| Compound | Symmetry | Case | Theory | Work function [eV] |
|---|---|---|---|---|
| YCuIn (10-10) surface | P-62m, No. 189 | 19.3 Å film | HISS | 3.39 |